Calculated properties

Ir2MnTe6 in #12, (0 1 0)-oriented surface, film 7.9 angstroms in thickness | HSE06 | calculated E_gap 0.0 eV
PdAuIn2 in #225 | r2SCAN+rVV10 | calculated E_gap 0.0 eV
CaMgAu2 in R-3m, (10-10) surface, 9.4 Å film | PBEsol | calculated E_gap 0.0 eV
Cu2HgGeTe2S2 in #31 | HSE06 | calculated E_gap 0.4 eV
Hf3Nb2C3N2 in #139 | HSEsol | calculated E_gap 0.0 eV
RbK2Bi in #187, (11-20)-oriented surface, film 9.3 angstroms in thickness | r2SCAN+D4 (remark: doubtful: the gap is so narrow that the bands may be crossed or inverted) | calculated E_gap 0.0 eV
Pb2CdO2Cl2 in #12 | B3PW91 | calculated E_gap 3.7 eV
GdNi4As2 in P42/mnm, (100) surface, 3.6 Å film | HSE06 | calculated E_gap 0.0 eV
SiTe2 in Ibam | r2SCAN0 | calculated E_gap 1.6 eV
Ba2SrCaSe3S in #6 | DSH | calculated E_gap 3.5 eV
FeCo3 in R-3m | HSE06 | calculated E_gap 0.0 eV
Ti4CrGa3 in I4/mmm, (100) surface, 8.5 Å film | HSE06 | calculated E_gap 0.0 eV
CaAg2GeSi in #107 | HSE03 | calculated E_gap 0.0 eV
YNi2Zn4, slab cut parallel to the (100) plane, ~10 Å thick, indexed on the ordered crystal's axes, outermost Zn replaced by Mg | mBEEF | calculated E_gap 0.0 eV
MnCo5 in #123, (1 1 0)-oriented surface, film 5.2 angstroms in thickness | HSE03 | calculated E_gap 0.0 eV
NiTaO4 in I41md, (110) surface, 11.6 Å film | HISS | calculated E_gap 2.6 eV
Ta5WSn2 in #115 | HSE06 | calculated E_gap 0.0 eV
YGe3 in #63, (1 0 0)-oriented surface, film 8.0 angstroms in thickness | HSE06 | calculated E_gap 0.0 eV
Ni2AgCuIn2 in #156 | BLYP | calculated E_gap 0.0 eV
NaRhS2 in #164, (11-20)-oriented surface, film 3.6 angstroms in thickness | HSE12s | calculated E_gap 0.0 eV
Ir4Mg3Si in #69 | HSE12s | calculated E_gap 0.0 eV
WPd4 in #166 | HSE06 | calculated E_gap 0.0 eV
Sc3Hf2ZrRu3Ir3 in #44 | HSE06 | calculated E_gap 0.0 eV
ScAsTe, (010) film, about 8 Å thick (on the ordered crystal's own axes), with P for the outermost As | HSE06 | calculated E_gap 0.5 eV
Sc5Co4Pd in #123, (1 1 0)-oriented surface, film 6.5 angstroms in thickness | HSE06 | calculated E_gap 0.0 eV
MoPt3Pd3 in #176 | PBEsol | calculated E_gap 0.0 eV
AgZnVO4 in I-4 | HISS | calculated E_gap 4.7 eV
ZrTiPd2, slab cut parallel to the (110) plane, ~13 Å thick, indexed on the ordered crystal's axes, outermost Pd replaced by Zn | HSE06 | calculated E_gap 0.0 eV
Al2PAs in #122 | HISS | calculated E_gap 2.5 eV
Ba2SrGe6 in Immm | GAM | calculated E_gap 0.0 eV
Cu6ZnO8 in #225 | r2SCAN | calculated E_gap 0.0 eV
CaIn3Bi2 in #15, (1 1 0)-oriented surface, film 11.2 angstroms in thickness | r2SCAN | calculated E_gap 0.0 eV